With DFT-PBE, we obtain for Pt4GeSi3 [Pm] (remark: doubtful: it includes the strain energy of another functional's geometry) an E_f of -0.60 eV/atom.
Calculations on PtCo2NiSi4 [Pm, no. 6] with DFT (LDA) (remark: doubtful: it includes the strain energy of another functional's geometry) yield an E_f of -0.65 eV/atom.
With DFT-PBE, we obtain for CuInIr4O8 [F-43m] an E_f of -0.54 eV/atom.
Calculations on InGa2Al3N6 [Pm, no. 6] with DFT (LDA) (remark: doubtful: it includes the strain energy of another functional's geometry) yield an E_f of -1.07 eV/atom.
With PBE+D3(BJ), we obtain for MgLa4HgSe8 [I-4, no. 82] an E_f of -1.69 eV/atom.
Calculations on LiNiF4 [Cmmm, no. 65] with DFT-PBE yield an E_f of -2.06 eV/atom.
With DFT-PBEsol, we obtain for NiSn8Sb [C222, no. 21] an E_f of -0.05 eV/atom.
With DFT (LDA), we obtain for SrGeS3 [R3m, no. 160] (remark: doubtful: it includes the strain energy of another functional's geometry) an E_f of -0.74 eV/atom.